{"formula": "wurtzite gallium nitride", "case": "v_Ga-v_N pair, charge -2, atom: Ga with 3 N at 1.96 to 1.99 Å, 1.8 Å from the defect", "xc": "r²SCAN ΔSCF", "remark": "such values missed their lab check, which had only other elements", "Ga 2p binding energy shift with respect to the pristine bulk [eV]": -0.50, "initial-state contribution to the Ga 2p core-level shift relative to the perfect crystal [eV]": -0.14, "screening contribution to the Ga 2p binding-energy shift with respect to the pristine crystal [eV]": -0.36}
{"formula": "IGZO (InGaZnO4)", "sg": "P2/m, #10", "case": "Ag_Ga, Ga and Zn ordered in rows, charge -2, atom: Ga with 5 O at 1.87 to 1.99 Å, 3.2 Å from the defect", "xc": "PBEsol ΔSCF on r²SCAN geometries", "remark": "such values missed their lab check, which had only other elements", "Ga 2p binding energy shift with respect to the pristine bulk [eV]": -1.02}
{"formula": "Ga2O3 in the amorphous state", "case": "Ga atom (with a share of the trapped electrons; neighbours O at 1.89, 1.94 and 1.95 Å; nearest metal Ga at 2.37 Å; 3.26 Å from the defect) at interstitial H (charge -1; as a hydroxyl; nearest metals Ga at 2.4 Å, Ga at 2.7 Å, Ga at 2.8 Å, Ga at 2.9 Å and Ga at 3.1 Å)", "xc": "r²SCAN ΔSCF", "remark": "not checked against measurements; a learned potential made the glass; metals trap two of the electrons, and in HSE06 such forms are almost never as stable as charge +1; without the cell's charged background, about 0.2 eV higher per unit of positive charge", "gallium 2p core-level binding energy minus its mean value in the film without defects [eV]": -0.58}
{"formula": "amorphous InGaZnO_x (In/Ga/Zn molar ratio 1/3/6)", "case": "Ga atom (neighbours O at 1.84, 1.86 and 1.90 Å; H at 1.53 Å; nearest metal Zn at 2.99 Å; 1.53 Å from the defect) at an O vacancy holding two H (charge 0; as two H on metals; the missing O was bonded to 1 In, 1 Ga and 1 Zn; nearest metals Ga at 2.2 Å, Zn at 2.2 Å, In at 2.3 Å, Zn at 3.3 Å and Zn at 3.5 Å)", "xc": "LAK ΔSCF on r²SCAN geometries", "remark": "not checked against measurements; a learned potential made the glass", "gallium 2p core-level binding energy minus its mean value in the film without defects [eV]": -0.25}
{"formula": "amorphous InGaZnO_x (In/Ga/Zn molar ratio 4/1/1)", "case": "Ga atom (neighbours O at 1.90, 1.96, 1.98, 2.05, 2.09 and 2.11 Å; nearest metal In at 3.01 Å), quenched, defect-free, sample ID 3", "xc": "LAK ΔSCF on r²SCAN geometries", "remark": "not checked against measurements; a learned potential made the glass", "gallium 2p core-level binding energy minus its mean value in the film without defects [eV]": -0.08}
{"formula": "amorphous Ga-Zn oxide (Ga:Zn = 2:1)", "case": "metal with a share of the trapped electrons at an O vacancy (charge 0)", "xc": "r²SCAN ΔSCF", "remark": "not checked against measurements; a learned potential made the glass; some sites include a lasting rearrangement of the glass", "Ga 2p BE shift vs. the defect-free film's Ga mean (average of 11 Ga sites) [eV]": -0.61, "lowest shift in Ga 2p core-electron binding energy (ΔCEBE) among 11 gallium sites, measured from the gallium mean in the defect-free film [eV]": -1.35, "highest gallium 2p binding-energy shift among the 11 sites occupied by gallium, with that element's mean in the defect-free film taken as zero [eV]": -0.19, "dispersion (1 s.d.) of gallium 2p core-level shifts among the 11 such sites occupied by gallium [eV]": 0.42, "average Ga 2p binding energy shift of the 8 Ga atoms coordinated by 3 O, with respect to the Ga average in the defect-free film [eV]": -0.49, "average Ga 2p binding energy shift of the 3 Ga atoms coordinated by 4 O, with respect to the Ga average in the defect-free film [eV]": -0.94}
{"formula": "coherently strained Al0.25Ga0.75N on GaN(0001)", "case": "Ga atom (bonded to 4 N at 1.95 to 1.96 Å; 3.4 Å from the defect's centre; 4.2 Å into the Al0.25Ga0.75N from the interface at the Ga face (0001) of GaN) at interstitial H (charge +1; 5.4 Å into the Al0.25Ga0.75N from the interface at the Ga face (0001) of GaN) in a stack", "xc": "r²SCAN ΔSCF on HSE06 geometries", "remark": "atoms' shifts narrowly missed their lab check; one small model of the interface; the alloy is an ordered stand-in; includes this model's interface dipole", "Ga 2p XPS chemical shift relative to the average binding energy inside defect-free GaN [eV]": 0.46}
{"formula": "amorphous In-Ga oxide (In:Ga = 1:2)", "case": "Ga atom (neighbours O at 1.87, 1.90, 1.91, 1.98 and 1.99 Å; nearest metal Ga at 3.05 Å), defect-free, quenched sample 2", "xc": "LAK ΔSCF on r²SCAN geometries", "remark": "not checked against measurements; a learned potential made the glass", "gallium 2p core-level binding energy minus its mean value in the film without defects [eV]": 0.13}